compound	space group	case	measured	method	result
Pt3Ba4Si16P4	#161	spin polarization neglected	-	r2SCAN+rVV10	theoretical lowest direct bandgap 0.21 eV
ordered Cd0.375Zn0.625Br2	#10	-	-	r2SCAN+rVV10	ρ 5.10 g cm⁻³; signed distance to the hull of all other phases (positive above) 36 meV/atom; E_coh 2.49 eV/atom
monoclinic As2Se3	-	-	As2Se3 (amorphous): thermal conductivity = 0.205 W/(m K)	r2SCAN+rVV10	aa component of the lattice thermal conductivity tensor at 300 K (BTE with r2SCAN force constants) 1.75 W/(m K); b-axis lattice thermal conductivity at 300 K from the Boltzmann transport equation with r2SCAN 0.69 W/(m K); lattice thermal conductivity κL in the c direction at 300 K from the phonon BTE with the r2SCAN functional 3.19 W/(m K); phonon mean free path at 50% cumulative lattice thermal conductivity at 300 K (BTE, r2SCAN) 17.9 nm; isotopically pure average lattice thermal conductivity at 300 K (r2SCAN, BTE) 1.93 W/(m K); 4-phonon to total scattering rate ratio for heat-carrying modes (phonon BTE, r2SCAN, 300 K) 8.6 %
Al2ZnSiN4	#26	-	-	r2SCAN	volume 10.3 A^3/atom
layered perovskite Ti2La2O7	#4	-	-	r2SCAN+U	fully quasiharmonic direction-averaged coefficient of linear thermal expansion at 300 K (r²SCAN+U) 8.8 10⁻⁶/K; absolute ratio of negative- to positive-Grüneisen mode contributions to thermal expansion at 300 K, calculated with r²SCAN+U 0.00 %
ordered Cd0.5Zn0.5GeAs2	#82	(121) surface plane	-	r2SCAN+rVV10	E_surf 0.84 J m-2
SnPbSe2	#14	(010) surface plane	-	r2SCAN+rVV10	E_surf 0.28 J m-2
Ga3Be2BO8	#146	(02-21) surface plane	-	r2SCAN	E_surf 1.42 J m-2
PF3	#148	-	-	HSE06+D3	volume 18.8 A^3/atom
ZnLaSr2Te2	#164	wavelength: 633, thickness: 10	-	r2SCAN, for the best-conducting or the mean polarisation	energy of the first plasmon for the polarisation of highest conductivity or averaged over polarisations 2.09 eV
NiFe2AlTe2	P63/mmc	double counting: fixed, bands: r2scan, kelvin: 600, wavelength: 5000	-	r2SCAN+DMFT at 600 K with no U on the anions and a fixed double counting	Eg from paramagnetic DMFT optics 0.0 eV; reflectivity at 5000 nm (DMFT) 77 %; absorption coefficient at a wavelength of 5000 nm from dynamical mean-field theory 20.7 per μm; DMFT optical spectral weight below 0.5 eV relative to band theory 65 %; α_sol (flat surface, DMFT) 56 %; T_vis of a 10 nm metal film from DMFT 41 %
MoNb4Ti2Hf	#166	(01-18) surface plane	-	r2SCAN	electron work function 4.49 eV
pyrochlore Sn2Dy2O7	-	-	-	r2SCAN	electron effective mass in the lightest direction 0.36 m_0; m*e along the heaviest axis 0.36 m_0; electron density-of-states effective mass 0.35 m_0; energy of the next band above the CBM at the same k-point, relative to the CBM 1.80 eV; smallest splitting between the lowest and next conduction bands near the conduction band minimum 1.68 eV; absolute CBM offset between spin channels 0.00 eV
WMoO6	R-3	-	-	r2SCAN+U	enthalpy of formation -1.98 eV/atom
Sr3Pb2Ti6SnO18	Cm	-	-	r2SCAN	net magnetization 0.00 μ_B/atom
CaMnSn	P4/nmm	(001) surface	-	r2SCAN	E_surf 0.47 J m-2